Calculated properties

At the r²SCAN ΔSCF on r²SCAN+rVV10 geometries level, a C atom (in C2H5Zn; bonded to 3 H and C) of the adsorbed product of the step C-H* + ZnEt2 → C-ZnEt* + C2H6 on H-terminated diamond(111) surface, one H atom per outermost C atom (coverage 1.14 per nm²) (remark: not checked against measurements; the product may have lower forms) shows a core-level C 1s binding-energy shift relative to C bonded to 3 H and C in gaseous ZnEt2 of -1.33 eV, an initial-state part of the C 1s shift (relative to C bonded to 3 H and C in gaseous ZnEt2) of -0.18 eV and a ΔE_FS(C 1s) relative to C bonded to 3 H and C in gaseous ZnEt2 of -1.15 eV.

At the G0W0@ωB97X-D3(BJ)//ωB97X-D3(BJ) level, gaseous GeH2F (name: fluorogermyl radical) (remark: not checked against measurements) shows an electron binding energy of occupied level 7, numbered downward from the highest with degenerate levels taken together of 15.3 eV, an electron binding energy of occupied level 8, numbered downward from the highest with degenerate levels taken together of 18.6 eV, an electron binding energy of occupied level 9, numbered downward from the highest with degenerate levels taken together of 19.2 eV and an electron binding energy of occupied level 10, numbered downward from the highest with degenerate levels taken together of 35.8 eV.